Computed values

Formula & Space group & Case & Functional & Result \\
\hline
zeta′-Au5Sn & - & - & r2SCAN & net spin moment 0.00 μB/atom \\
triclinic Sr3PbCu8O8 & P-1 & - & r2SCAN+U & density ρ 6.24 g cm⁻³; energy above the lowest-energy combination of other phases 21 meV per atom \\
tetragonal Ca4TlPb3 & P4/mmm & - & r2SCAN & bulk modulus B0 38 GPa \\
orthorhombic CsRbCdSnTe4 & Fdd2 & - & Slack's formula on r2SCAN+rVV10's elastic constants & Slack-model lattice thermal conductivity κL at room temperature 0.2 W m⁻¹ K⁻¹ \\
trigonal FeCrF6 & P312 & - & r2SCAN+U & E_form -2.82 eV atom⁻¹ \\
orthorhombic Zn2AsN3 & Cmc21 & - & HSE06 & atomic volume 11.5 A^3/atom \\
LiGaGeO4 & P4122 & (001) surface & r2SCAN & surface energy per unit area 1.33 J/m^2 \\
tetragonal LuVIr2Sb2 & I-42d & - & HSE06 & E_form -0.85 eV atom⁻¹ \\
monoclinic Li2ZnNi2TiO6 & C2/m & - & harmonic phonons (r2SCAN, with PBEsol+U's Born charges) & frequency of the lowest-lying optic mode at the Brillouin-zone centre (r²SCAN, imaginary taken as negative) 109 cm^-1; highest optical phonon frequency at the Gamma point calculated with r2SCAN without LO/TO splitting 623 cm^-1; lowest phonon frequency at cell-doubling wave vectors from r2SCAN (negative values denote imaginary modes) 91 cm^-1; largest imaginary phonon frequency (r2SCAN, given as negative, 0 if none) 0 cm^-1; highest r2SCAN phonon frequency 691 cm^-1; r2SCAN phonon frequency averaged over all modes 343 cm^-1 \\
hexagonal CaTi3N4 & P63/mmc & - & r2SCAN & density ρ 4.78 g cm⁻³; energy above the lowest-energy combination of other phases 18 meV per atom; E_coh 6.18 eV atom⁻¹; Fermi-level density of states 0.27 per eV per atom \\
monoclinic Be3H2F4 & C2 & - & r2SCAN+rVV10 & net spin moment 0.00 μB/atom \\
BiGaSe2 & R-3m & - & r2SCAN+rVV10 & density ρ 7.15 g cm⁻³; energy above the lowest-energy combination of other phases 157 meV per atom; E_coh 3.14 eV atom⁻¹; Fermi-level density of states 0.13 per eV per atom \\